Computed values

| Formula | Case | Method | Remark | ⁷¹Ga quadrupolar coupling constant C_Q [MHz] |
|---|---|---|---|---|
| amorphous In-Ga-Zn oxide (In:Ga:Zn = 1:3:2) | Ga atom (bonded to 5 O at 1.86 to 2.02 Å), defect-free, quenched sample 3 | r2SCAN with semicore states | such values missed their lab check; a learned potential made the glass | 25.3 |